{"compound": "Zr3Th7O20", "space_group": "P-1", "method": "r2SCAN", "density [g/cm³]": 8.77, "energy above competing phases [meV/atom]": 47, "cohesive energy [eV/atom]": 7.86}
{"compound": "Al3TlRbCs3S8", "space_group": "Cc", "method": "r2SCAN", "density [g/cm³]": 3.67, "energy above competing phases [meV/atom]": 11, "cohesive energy [eV/atom]": 3.81}
{"compound": "alpha-CrPO4", "method": "r2SCAN", "density [g/cm³]": 3.44, "energy above competing phases [meV/atom]": -36, "cohesive energy [eV/atom]": 5.47}
{"compound": "Al2Ca2SiO7", "space_group": "P212121", "method": "r2SCAN", "density [g/cm³]": 3.06, "energy above competing phases [meV/atom]": 2, "cohesive energy [eV/atom]": 6.31, "experiment": "Al2Ca2SiO7 (gehlenite, P-421m): density = 3.04 g/cm³ (from specific gravity)"}